Q: What does RPBE on rescaled r2SCAN geometries give for the H_i-N_i defect pair in copper in Fm-3m, cubic (supercell of 108 sites, d(H–N) = 5.07 Å, no host neighbors in common, CN(H–Cu) = 6, CN(N–Cu) = 6) (remark: not checked against measurements)?
A: The binding energy Eb (positive values indicate an attractive interaction) is 0.001 eV.